Calculated properties

HSE run on substitutional nitrogen (N_O) near the interface in an amorphous HfO2-on-InGa3Zn2O8 stack, both layers amorphous, at a depth of 1.9 Å in amorphous HfO2 from interface 1, with 3 Hf and 1 Zn nearest neighbors (remark: one site in one model; one charge is only metastable; includes a wider rearrangement of the stack; this method missed its lab check; includes rebonding) finished: vertical CTL (0 → +1) referenced to the VBM of a-InGa3Zn2O8 = 0.51 eV, E_relax after vertical transition (0 → +1) = 2.70 eV, mass-weighted displacement ΔQ between charge states +1 and 0 = 21.0 amu^½ Å